Calculated properties

| Compound | Case | Functional | ⟨dNN⟩ [Å] | Thickness t measured between outermost atomic centres [Å] | Substituent–host NN distance in the slab [Å] |
|---|---|---|---|---|---|
| AgCl | (001) film, about 11 Å thick, with Cu for the outermost Ag | PBEsol | 2.450 | 8.074 | 2.297 |